First-principles data

Formula; Symmetry; System; Functional; Remark; Result
In2 S1 Se2; I41/amd; -; r²SCAN+rVV10; -; "shear modulus 15 GPa; Young's modulus 42 GPa"
N2 Tc1 Y1; Pnma; -; DFT-r2SCAN; -; net moment 0.00 μB per atom
Nb3Sb; Pm-3n; (100) surface; DFT-r2SCAN; on (100), with the saddle 0.45 eV below the gas; barrier to splitting gaseous H2O in r2SCAN 0.00 eV
K1 O8 P2 Ta1; C2/m; -; DFT-r2SCAN; -; net moment 0.00 μB per atom
Bi2Mo5O18; C2; -; DFT-HSE06; -; "calculated least direct gap 3.36 eV; calculated band gap with spin-orbit coupling 3.39 eV"
Fe1 O6 Y3; Cmc21; -; r²SCANh; -; net moment 0.50 μB per atom
YPd6Sn; Fm-3m; -; DFT-r2SCAN; -; energy of formation -0.68 eV per atom
Ru3 Si1(102); P4/mmm; -; DFT-r2SCAN; -; adsorption energy of F by r2SCAN -0.69 eV
K2CaSnSe4; I-42m; -; r²SCAN+rVV10; -; energy of formation -1.34 eV per atom
Cl4 Cs2 Ge1; Fmm2; -; r²SCAN+rVV10; -; "density 3.36 g/cm³; energy above competing phases 15 meV/atom; cohesive energy 3.35 eV/atom"
Ge1 O6 Se2; Pa-3; As-on-Se substitution; r²SCAN+rVV10, against HSE06's band edges; -; "defect's acceptor level, above the valence-band top 2.60 eV; defect's deepest level, from the nearer band edge 2.60 eV"
Co1 Mn1 Nb1; Imma; -; DFT-r2SCAN; -; net moment 0.00 μB per atom